According to GGA-PBEsol, ordered V₂Si₀.₅Sn₀.₅C (space group P6̄m2, #187) (constrained to the V₄GaSnC₂ lattice) has a DOS within ~0.2 eV of EF of 0.710 states/eV per atom.

According to r²SCAN, ZrYN₂ (space group P4/mmm, #123) has a DOS within ~0.2 eV of EF of 0.215 states/eV per atom, a mean Fermi speed of 8.985 10⁵ m/s, a direction-averaged ωp of 6.217 eV, an intraband plasma frequency ωp (E ∥ ab) of 6.242 eV, an intraband plasma energy for polarisation parallel to the c axis of 6.168 eV and an orientation-averaged ρλ product of 12.30 10⁻¹⁶ Ω m².

At the DFT-LDA level, TaVTiC₃ (space group Imm2, #44) shows a DOS within ~0.2 eV of EF of 0.389 states/eV per atom.

At the AM05 level, Cu2ZnSnSeTe3 (space group Cm) (+2% biaxial strain in the (001) plane) shows a DOS within ~0.2 eV of EF of 0.090 states/eV per atom.

According to WC, TiGe₃ (space group I4/mmm, #139) (constrained to the TiGa₃ lattice) has a DOS within ~0.2 eV of EF of 0.570 states/eV per atom and a mean Fermi speed of 4.591 10⁵ m/s.

At the r²SCAN level, AlRu₃Sc₂ (space group Cmmm, #65) shows a DOS within ~0.2 eV of EF of 0.825 states/eV per atom, a direction-averaged ωp of 5.609 eV and an orientation-averaged ρλ product of 8.454 10⁻¹⁶ Ω m².

At the HSE12s level, ordered Ta₀.₅Nb₀.₅As₀.₅P₀.₅ (space group Pmm2, #25) (-3% (001) biaxial strain, out-of-plane dimension fixed) shows a DOS within ~0.2 eV of EF of 0.094 states/eV per atom, a strain energy Es of 51.54 meV/atom and an average in-plane normal stress (+ tensile, − compressive) of -17.95 GPa.

According to rSCAN, ordered CdS₀.₂₅Se₀.₅Te₀.₂₅ (space group R3m, #160) has a DOS within ~0.2 eV of EF of 0.138 states/eV per atom.

At the HISS level, RuV₂Ti (space group F4̄3m, #216) (at 6 GPa) shows a DOS within ~0.2 eV of EF of 0.930 states/eV per atom and a mean Fermi speed of 4.464 10⁵ m/s.

According to AM05, dizirconium carbide (space group P3̄m1, #164) has a DOS within ~0.2 eV of EF of 0.679 states/eV per atom.

At the SCAN level, AlAg₄ (space group C2/m, #12) shows a DOS within ~0.2 eV of EF of 0.272 states/eV per atom.

At the optB88-vdW level, CuCdOS (space group P4/nmm, #129) (+1.5% (100) biaxial strain, out-of-plane dimension fixed) shows a DOS within ~0.2 eV of EF of 0.334 states/eV per atom, a strain energy Es of 2.814 meV/atom and an average in-plane normal stress (+ tensile, − compressive) of 1.788 GPa.

According to WC, ZnLa₃ (space group P4/mmm, #123) has a DOS within ~0.2 eV of EF of 1.287 states/eV per atom and a mean Fermi speed of 3.294 10⁵ m/s.

According to DFT-LDA, rhombohedral BaBiO3 (space group R-3) has a DOS within ~0.2 eV of EF of 0.095 states/eV per atom.

According to r²SCAN, SnZn₂In₃ (space group P4/mmm, #123) (constrained to the Mg₃Zn₂Sn lattice) has a DOS within ~0.2 eV of EF of 0.388 states/eV per atom.

According to GAM, Ni₂PdGe₄ (space group R3̄m, #166) (biaxial ε∥ = +1.5%, (0001) plane) has a DOS within ~0.2 eV of EF of 0.365 states/eV per atom, a strain energy Es of 4.136 meV/atom and an average in-plane normal stress (+ tensile, − compressive) of 2.903 GPa.

According to GGA-PBEsol, Ag₇Ir (space group Fm3̄m, #225) has a DOS within ~0.2 eV of EF of 0.415 states/eV per atom.

At the HISS level, AlAg₈ (space group I4/mmm, #139) (biaxial ε∥ = -1.5%, (110) plane) shows a DOS within ~0.2 eV of EF of 0.225 states/eV per atom, a strain energy Es of 2.482 meV/atom and an average in-plane normal stress (+ tensile, − compressive) of -1.532 GPa.

At the r²SCAN level, InCuNi₂ (space group P4/mmm, #123) shows a DOS within ~0.2 eV of EF of 0.349 states/eV per atom, a mean Fermi speed of 4.513 10⁵ m/s, a modulus of rigidity (Hill average) of 69.29 GPa, a modulus of elasticity (Hill average) of 181.9 GPa, a single-crystal elastic constant C11 of 226.4 GPa and a single-crystal elastic constant C12 of 118.5 GPa.

According to LDA (VWN), MoHfS₃Te (space group P3m1, #156) (at 2 GPa) has a DOS within ~0.2 eV of EF of 0.640 states/eV per atom.

According to DFT-LDA, Sn₇Sb (space group I4̄2m, #121) has a DOS within ~0.2 eV of EF of 0.463 states/eV per atom.

According to r2SCAN+D3(BJ), 4H-silver (uniaxial [112̄0] strain of +2.4%, laterally clamped) has a DOS within ~0.2 eV of EF of 0.265 states/eV per atom, a mean Fermi speed of 14.17 10⁵ m/s, a strain energy Es of 4.735 meV/atom and a uniaxial stress (tension positive) of 3.550 GPa.

According to DFT-LDA, LaCaS₂ (space group R3̄m, #166) (constrained to the CaYS₂ lattice) has a DOS within ~0.2 eV of EF of 0.330 states/eV per atom and a mean Fermi speed of 6.500 10⁵ m/s.

At the DFT-LDA level, ordered CaIn₀.₅Ga₀.₅As (space group P4mm, #99) (at 3 GPa) shows a DOS within ~0.2 eV of EF of 0.301 states/eV per atom.

At the optPBE-vdW level, Sn₂Cu₅Au (space group I4/mmm, #139) shows a DOS within ~0.2 eV of EF of 0.331 states/eV per atom.

At the GAM level, Ru₆TiW (space group P6̄m2, #187) shows a DOS within ~0.2 eV of EF of 1.308 states/eV per atom.

At the DFT-LDA level, SnInZr₂ (space group P4/mmm, #123) shows a DOS within ~0.2 eV of EF of 0.549 states/eV per atom and a mean Fermi speed of 5.191 10⁵ m/s.

At the r²SCAN level, YBa (space group Cmmm, #65) shows a DOS within ~0.2 eV of EF of 1.753 states/eV per atom, a mean Fermi speed of 2.257 10⁵ m/s, a direction-averaged ωp of 2.853 eV and an orientation-averaged ρλ product of 19.87 10⁻¹⁶ Ω m².

According to HSE, GaIn₂Te₃ (space group P3̄m1, #164) has a DOS within ~0.2 eV of EF of 0.408 states/eV per atom.

According to r2SCAN+rVV10, Al₃Cu₄Mo (space group P4/mmm, #123) has a DOS within ~0.2 eV of EF of 0.509 states/eV per atom.

According to HISS, AlAgRuMo₅ (space group Pmm2, #25) has a DOS within ~0.2 eV of EF of 0.367 states/eV per atom.

According to HSE, Ta2CO (space group P-3m1) has a DOS within ~0.2 eV of EF of 0.305 states/eV per atom.